| Formula | System | Method | Remark | Result |
|---|---|---|---|---|
| 2×1-reconstructed Ge(100) with both atoms of each dimer terminated by one H apiece | reaction SnCl4 → SnCl3* + Cl*, 1.28 nm² cell | r²SCAN+rVV10 | not checked against measurements | reaction energy to the adsorbed products, relative to the separated reactants -0.79 eV |
| amorphous Si3N4 surface with 4.3 NH2 nm⁻² and 4.3 NH nm⁻² | reaction B2H6 → B2H6* (in which its B-H bond parts), 1.16 nm² cell | HSE06-D3(BJ)//r²SCAN+rVV10 | not checked against measurements; its edge-sharing tetrahedra may be unusually reactive; one patch of a glass that a learned potential made; other bonds change too; the slab has a lower form | reaction energy to the adsorbed products, relative to the separated reactants -1.04 eV |
| bare W(110) | reaction Hf(NEtMe)4 → C12H31HfN4* + H* (by C-H scission; Hf(NEtMe)4 = tetrakis(ethylmethylamido)hafnium) at a full inhibitor layer of pyridine (bound by pyridine → C5H4N* + ½ H2; 4.7 per nm²), 1.48 nm² cell | optB88-vdW//r²SCAN+rVV10 | not checked against measurements; the inhibitors move aside, over an unknown barrier | reaction energy to the adsorbed products, relative to the separated reactants 0.55 eV |
| CH3C(O)CHCHC(CC)CC* + O* → CH2C(O)CHCHC(CC)CC* + OH* on Ru(10-11) | - | RPBE//rev-vdW-DF2 | not checked against measurements | reaction energy with each species adsorbed separately 0.32 eV |
| bare Mo(110) | reaction MoCl5 → MoCl4* + Cl* at a full inhibitor layer of trimethylamine (bound by NMe3 → C3H8N* + ½ H2; 3.3 per nm²), less one molecule per cell,, 1.54 nm² cell | optB88-vdW//r²SCAN+rVV10 | not checked against measurements; other bonds change too | reaction energy to the adsorbed products, relative to the separated reactants -6.57 eV |
| Al(CH2CHCH2)Cl(ads) → Al(CH2CHCH2)(ads) + Cl(ads) on RhAl(110) with mixed Al/Rh termination | - | RPBE//rev-vdW-DF2 | this method puts whole depositions too far uphill | reaction energy with each species adsorbed separately 0.41 eV |
| clean TiN(100) | reaction [C6H6N]* + WF6 → F* + [C6H6N]WF5 at a full inhibitor layer of aniline (bound by aniline → C6H6N* + ½ H2; 4.5 per nm²), 1.78 nm² cell | optB88-vdW//r²SCAN+rVV10 | not checked against measurements; other bonds change too | energy of the separated products relative to the separated reactants 0.26 eV |
| amorphous GeSe2 | reaction Se-Se + HF → Se-F + H-Se of one molecule with one Se-Se bond, at one 2.41 Å bond picked for a low transition state and for a low product, with the attacked Se bonded to 1 Ge and 1 Se, and the leaving Se to 1 Ge and 1 Se at an angle of 86° to the bond | r²SCAN on r²SCAN+rVV10 geometries | the same calculation in r2SCAN+rVV10 missed its lab check on reaction energies; a learned potential made the glass | ΔEr with respect to the isolated gas molecule and the empty glass host (exothermic if < 0) 0.89 eV |
| TaN(10-11) surface reaction Ta(NH2)I* → Ta(NH2)* + I* (ε phase, N-terminated slab) | - | optB88-vdW//rev-vdW-DF2 | this method puts whole depositions too far uphill | reaction energy with each species adsorbed separately 0.01 eV |
| SiO2 (amorphous, dried, strained exposed Si, 1.4 free OH/nm²) | reaction GeH4 → GeH3* + H* (opening one of the surface's Si-O bonds), 1.45 nm² cell | optB88-vdW//r²SCAN+rVV10 | not checked against measurements; one patch of a glass that a learned potential made; the slab has a lower form | reaction energy to the adsorbed products, relative to the separated reactants -1.14 eV |
| Mo(CH3C(CH2)(CH3)N)* → Mo* + CH3C(CH2)(CH3)N* on the Si-terminated Mo3Si(110) surface | - | r²SCAN+rVV10//rev-vdW-DF2 | this method puts whole depositions too far uphill | reaction energy with each species adsorbed separately 0.30 eV |
| Ti(0001) at a terrace loading of 0.8 I/nm² | etch step *TiI2 + *I → TiI3(g) (the Ti is an adatom, and takes I from the terrace), 1.19 nm² cell | r²SCAN+rVV10 | not checked against measurements; r2SCAN+rVV10's magnetism here may be an artefact | reaction energy to the adsorbed products, before desorption 0.08 eV |
| Si(100) 2×1 with both atoms of every dimer bearing one F | etch step (*Ge)SiF3 + *Ge-F → *Ge + *Ge + SiF4(g) (SiF4 leaving, with a neighbour's F; once the site has reacted with 2 F2; Ge in place of three of the site's Si neighbours), 1.18 nm² cell | HSE06-D3(BJ)//r²SCAN+rVV10 with a ωB97M-V cluster correction | r2SCAN+rVV10 missed its lab check on desorption | ΔEr for forming the separated products 0.08 eV; desorption energy (E_des) of the gas-phase product 0.37 eV |
| reaction Mo((CH3)3CN)2(N(CH3)2)(NH2)* → Mo((CH3)3CN)2(HN(CH3)2)(NH)* on Mo/N-terminated β-Mo2N(001) | - | RPBE//rev-vdW-DF2 | this method puts whole depositions too far uphill | reaction energy with each species adsorbed separately 1.23 eV |
| (CH3)3CNH2* dissociation to CH3C(CH2)(CH3)NH2* + H* at the (111) surface of nickel | - | optB88-vdW//rev-vdW-DF2 | not checked against measurements | reaction energy with each species adsorbed separately 0.28 eV |
| the reaction CHCHO* → C2H2* + O* on Ir(211) | - | rev-vdW-DF2 | not checked against measurements | reaction energy with each species adsorbed separately -0.66 eV |
| the reaction cyclo[CCCH2CHCHCHCH2CH]* + O* → cyclo[CCCH2CHCHCCH2CH]* + OH* on Rh(211) | - | optB88-vdW//rev-vdW-DF2 | not checked against measurements | reaction energy with each species adsorbed separately 0.35 eV |
| otherwise hydrogen-terminated silicon (001)-(2×1) with one carbon atom in the nearest equivalent top site not bonded to the reaction site | reaction Cl* + H* → HCl(g) (recombinative desorption) at neighbouring atoms of two dimers in one row (Si-Cl and Si-H), 2.36 nm² cell | r²SCAN+rVV10 | not checked against measurements | ΔE to the non-interacting products (reaction energy) 3.13 eV; reaction energy to the adsorbed products, before desorption 2.93 eV; E_des of the gaseous product 0.20 eV |
| CH3N(CH2)CH2CH2N(CH3)CH3(ads) → CH3N(CH)CH2CH2N(CH3)CH3(ads) + H(ads) on CoAl(110) with mixed Al/Co termination | - | r²SCAN+rVV10//rev-vdW-DF2 | not checked against measurements; the slab's lower magnetic state isn't used | reaction energy with each species adsorbed separately -0.50 eV |
| reaction AlH2(Me-amd)* → AlH2* + Me-amd* on Al-terminated RuAl(100) | Me-amd: N,N'-dimethylacetamidinate | RPBE//rev-vdW-DF2 | this method puts whole depositions too far uphill | reaction energy with each species adsorbed separately -0.15 eV |
| splitting of surface-bound MoCl3 into surface-bound MoCl2 and one chlorine adatom on the molybdenum/silicon-terminated (110) face of tetragonal MoSi2 | - | r²SCAN+rVV10//rev-vdW-DF2 | this method puts whole depositions too far uphill | reaction energy with each species adsorbed separately 0.03 eV |
| scission of surface-bound CH3C(C)CH into surface-bound CH3CC and CH on the Al/Ni termination of NiAl(110) | - | RPBE//rev-vdW-DF2 | not checked against measurements | reaction energy with each species adsorbed separately 0.20 eV |
| CH2OH* → CHOH* + H* on the Ni/Si-terminated NiSi(010) surface (lattice parameters b < a < c) | - | r²SCAN+rVV10//rev-vdW-DF2 | not checked against measurements | reaction energy with each species adsorbed separately 0.17 eV |
| Co(0001) (clean surface) | reaction Hf(NMe2)4 → C8H23HfN4* + H* (by C-H scission; Hf(NMe2)4 = tetrakis(dimethylamido)hafnium) at a full inhibitor layer of ethanol (bound by EtOH → C2H5O* + ½ H2; 5.4 per nm²), 1.47 nm² cell | r²SCAN+rVV10 | not checked against measurements; the inhibitors move aside, over an unknown barrier | reaction energy to the adsorbed products, relative to the separated reactants 0.72 eV |
| CH3C(O)NCH* + O* → CH3C(O)NC* + OH* on Cu(111) | - | RPBE//rev-vdW-DF2 | not checked against measurements | reaction energy with each species adsorbed separately -0.70 eV |
| reaction Al(CH3CH(CH2)CH3)2(dmap)* → Al(CH3CH(CH2)CH3)2* + dmap* on Al-terminated θ-CuAl2(001) | dmap: 1-dimethylamino-2-propoxide | optB88-vdW//rev-vdW-DF2 | this method puts whole depositions too far uphill | reaction energy with each species adsorbed separately 0.09 eV |
| amorphous HfO2 with 6.7 OH per nm² | reaction [C4H9N]H* + HfCp(NMe2)3 → [C4H9N]Hf(C5H5)(NMe2)2* + HNMe2 (HfCp(NMe2)3 = (cyclopentadienyl)tris(dimethylamido)hafnium) at a full inhibitor layer of butylamine (bound by BuNH2 + OH* → C4H10N* + H2O; 4.2 per nm²), 1.19 nm² cell | HSE06-D3(BJ)//r²SCAN+rVV10 | not checked against measurements; one patch of a glass that a learned potential made | reaction energy to the adsorbed products, relative to the separated reactants 1.55 eV; energy of the separated products relative to the separated reactants 1.01 eV |
| otherwise H-covered Si(001)-2×1 with rebonded SB steps | reaction BH3(g) → BH2* + H* (dissociative adsorption; BH2 goes to the Ge atom and H to the Si atom) at two neighbouring rebonded atoms at a step's foot (bare Si and bare Ge), 4.73 nm² cell | HSE06-D3(BJ)//r²SCAN+rVV10 | not checked against measurements | energy of reaction, from isolated reactants to product -2.25 eV |
| Cu2O(100) with 5.6 bridging OH per nm² (a model of copper's native oxide) | reaction O-H* + Ru(PhEt)(Et-chd) → O-Ru(Et-chd)(PhEt·H)* (Ru(PhEt)(Et-chd) = (1-ethyl-1,4-cyclohexadiene)(ethylbenzene)ruthenium), 1.43 nm² cell | HSE06-D3(BJ)//r²SCAN+rVV10 | not checked against measurements | reaction energy to the adsorbed products, relative to the separated reactants -0.03 eV |
| the reaction SiHOCH(CH2N(CH3)2)(CH3)* → SiOCH(CH2N(CH3)2)(CH3)* + H* on Si-terminated NiSi2(111) | - | r²SCAN+rVV10//rev-vdW-DF2 | not checked against measurements | reaction energy with each species adsorbed separately -0.09 eV |
| MgF2(110) | ligand transfer F* + SiHCl(CH3)2 → Cl* + SiHF(CH3)2, which hands Cl to a top Mg atom (originally bonded to 5 F), 1.58 nm² cell | RPBE//r²SCAN+rVV10 | not checked against measurements; the ligand ends on another atom | net reaction energy including product desorption, relative to the separated reactants 0.20 eV; desorption energy (E_des) of the gas-phase product -0.29 eV |
| hydrogenated amorphous silicon carbon nitride (SiCN:H) with 39 at.% H (model composition Si36N22C28H54) | reaction Si-C + H2O → Si-OH + H-C of one molecule with one Si-C bond, at one 1.9 Å bond picked as typical, with the attacked Si bonded to 1 N and 3 C, and the leaving C to 1 H and 3 Si at angles of 104°, 110° and 121° to the bond | PBE0-D3(BJ) on r²SCAN+rVV10 geometries | the same calculation in r2SCAN+rVV10 missed its lab check on reaction energies; the glass is a bond-switching model | ΔEr with respect to the isolated gas molecule and the empty glass host (exothermic if < 0) 1.13 eV |